Simulation summary

Task: estimate the PET-MAD-S 1.6 (machine-learned potential) result for tetragonal ordered Hf0.5Ti0.5NbGe (#107).
Answer: lowest zone-center optical phonon frequency (negative if imaginary) 95.85 cm⁻¹

Task: estimate the hybrid DFT (HSE06) result for monoclinic Zn2MgSeTeS (#8).
Answer: lowest zone-center optical phonon frequency (negative if imaginary) 44.55 cm⁻¹

Q: What does DFT (r2SCAN) give for IrSnTe (P21/c) (-3% biaxial strain in the (001) plane)?
A: The lowest zone-center optical phonon frequency (negative if imaginary) is 70.44 cm⁻¹.

Task: estimate the DFT (PBEsol) result for tetragonal Ni3Fe (#139).
Answer: lowest zone-center optical phonon frequency (negative if imaginary) 214.0 cm⁻¹

Task: estimate the DFT (r2SCAN) result for orthorhombic ordered Rb0.5Li0.5NaSe0.5S0.5 (#44).
Answer: lowest zone-center optical phonon frequency (negative if imaginary) -123.0 cm⁻¹, mean high-frequency relative permittivity 3.612 and zero-frequency electronic refractive index (directional average) 1.901

Task: estimate the PET-OMat-S (machine-learned potential) result for cubic HfMg6O8 (#225).
Answer: lowest zone-center optical phonon frequency (negative if imaginary) 143.8 cm⁻¹, lattice thermal conductivity at 300 K, averaged over x, y and z 6.794 W/(m K) and lattice thermal conductivity (κ_xx + κ_yy + κ_zz)/3 at 300 K with one isotope per element 6.857 W/(m K)

Task: estimate the SevenNet-l3i5 (machine-learned potential) result for orthorhombic NiFe3B2 (#42).
Answer: lowest zone-center optical phonon frequency (negative if imaginary) -172.8 cm⁻¹

Task: estimate the DFT (PBEsol) result for orthorhombic Si7C (#38).
Answer: lowest zone-center optical phonon frequency (negative if imaginary) 82.78 cm⁻¹

Q: What does HISS give for cubic AlCuY2 (#225)?
A: The lowest zone-center optical phonon frequency (negative if imaginary) is 74.25 cm⁻¹.

Q: What does hybrid DFT (HSE06) give for fct PtCo (remark: doubtful: the cell isn't fully relaxed)?
A: The lowest zone-center optical phonon frequency (negative if imaginary) is 171.8 cm⁻¹.

Q: What does DFT (r2SCAN) give for rhombohedral ordered AlSb0.75As0.25 (#166) (at 1.5 GPa)?
A: The lowest zone-center optical phonon frequency (negative if imaginary) is 60.93 cm⁻¹.

Task: estimate the DFT (PBEsol) result for tetragonal AlRuTa (#107).
Answer: lowest zone-center optical phonon frequency (negative if imaginary) 171.8 cm⁻¹, ab-plane electron-phonon resistivity at 300 K 38.73 μΩ cm, ρ_ph(300 K) along c 26.24 μΩ cm, electron-phonon interaction constant lambda 0.223 and mean free path of electrons at 300 K 7.490 nm

Task: estimate the PET-MAD-S 1.6 (machine-learned potential) result for Zn2Sn2As3Sb (C2) (-2.4% biaxial strain in the (001) plane, other dimensions held).
Answer: lowest zone-center optical phonon frequency (negative if imaginary) 61.68 cm⁻¹

Q: What does DFT (PBEsol) give for monoclinic PbAg2Cl4 (#12)?
A: The lowest zone-center optical phonon frequency (negative if imaginary) is 23.77 cm⁻¹, the mean high-frequency relative permittivity is 4.360 and the zero-frequency electronic refractive index (directional average) is 2.088.

Task: estimate the MACE-MPA-0+D3(BJ) (machine-learned potential) result for cubic IrLiCs2O6 (#225).
Answer: lowest zone-center optical phonon frequency (negative if imaginary) 20.05 cm⁻¹

Task: estimate the MACE-MPA-0 (machine-learned potential) result for A15 IrMo3 (at 7.5 GPa).
Answer: lowest zone-center optical phonon frequency (negative if imaginary) 27.56 cm⁻¹

Q: What does DFT (r2SCAN) give for tetragonal ordered NaBa0.5Sr0.5Sb (#115)?
A: The lowest zone-center optical phonon frequency (negative if imaginary) is 52.97 cm⁻¹.

Task: estimate the DFT (r2SCAN) result for rhombohedral ordered In0.5Al0.5P0.75Sb0.25 (#160) (+1% biaxial strain in the (11-20) plane).
Answer: lowest zone-center optical phonon frequency (negative if imaginary) 45.69 cm⁻¹

Task: estimate the DFT (PBEsol) result for cubic WNb3O8 (#221) (+2.4% uniaxial strain along [111], other dimensions held).
Answer: lowest zone-center optical phonon frequency (negative if imaginary) -191.5 cm⁻¹

Q: What does DFT (r2SCAN) give for La3YS6 (P3m1) (-0.5% biaxial strain in the (11-20) plane)?
A: The lowest zone-center optical phonon frequency (negative if imaginary) is 54.00 cm⁻¹, the mean high-frequency relative permittivity is 6.280 and the zero-frequency electronic refractive index (directional average) is 2.506.

Q: What does MACE-MPA-0 (machine-learned potential) give for tetragonal SnIn2Ni2Sb (#115)?
A: The lowest zone-center optical phonon frequency (negative if imaginary) is 63.79 cm⁻¹.

Q: What does hybrid DFT (HSE06) give for tetragonal SnPbS2 (#123)?
A: The lowest zone-center optical phonon frequency (negative if imaginary) is -131.5 cm⁻¹.

Task: estimate the DFT (PBEsol) result for half-Heusler LiZnAs (F-43m) (at 6 GPa).
Answer: lowest zone-center optical phonon frequency (negative if imaginary) 211.0 cm⁻¹ and optical birefringence (extraordinary minus ordinary) 0.000

Task: estimate the DFT (r2SCAN) result for orthorhombic ordered Ga0.2Al0.8Sb0.2As0.8 (#44) (at 6 GPa).
Answer: lowest zone-center optical phonon frequency (negative if imaginary) 56.71 cm⁻¹